At the r²SCAN level, F-doped Σ5 (001) twist grain boundary in fcc Cu (one solute atom per 0.64 nm²) (remark: this method missed its lab check) shows a minimum segregation energy over all sites, relative to a substitutional site in bulk Cu (negative if bound) of -0.75 eV.